Computed values

monoclinic HfO2 [P21/c], Nb on Hf's site next to Si on Hf's site, charge 0, spin 1/2, about C1 symmetry, nucleus: Nb with 7 O at 2.01 to 2.27 Å, part of the defect and with the most spin by DD-PBE0 on HSE06 geometries (remark: not checked against measurements; the sign means little, as η is near 1) → C_Q(⁹³Nb) -78.7 MHz